| Compound | Case | Method | Remark | Initial-state contribution to the In 1s binding energy shift from the average over In atoms in the defect-free film [eV] | ΔEB(In 1s, initial state) with respect to the same site in the defect-free cell [eV] |
|---|---|---|---|---|---|
| amorphous indium gallium zinc oxide with an atomic ratio of In:Ga:Zn = 2:1:1 | In atom (neighbours O at 2.05, 2.11, 2.16, 2.17 and 2.18 Å; nearest metal Zn at 3.06 Å; 2.52 Å from the defect) at interstitial H (charge +1; as a hydroxyl; nearest metals In at 2.5 Å, Ga at 2.7 Å, In at 2.7 Å, In at 2.8 Å and In at 3.1 Å) | DFT-r2SCAN | not checked against measurements; a learned potential made the glass; without the cell's charged background, about 0.2 eV higher per unit of positive charge; with the core hole its sign may differ | 0.51 | 0.51 |